Within HSE06, TlInO2 (space group R-3m, #166) is found to have a computed least direct gap of 2.08 eV.